formula	space group	system	theory	remark	electronic DOS in a window of about ±0.2 eV centered on the Fermi energy [states/eV per atom]
orthorhombic Ga$_{6}$AuRu$_{5}$ (001)	Immm, No. 71	6.4 Å thick film	r2SCAN+rVV10+SOC	doubtful	0.834